Computed values

| Compound | Space group | Functional | Remark | GeSi$_2$O$_6$–SnSi$_2$O$_6$ mixing energy (C2 endmembers as reference) [meV per atom] |
|---|---|---|---|---|
| SnGeSi$_4$O$_{12}$ | C2, No. 5 | optB88-vdW | doubtful: it includes the strain energy of another functional's geometry | 3.986 |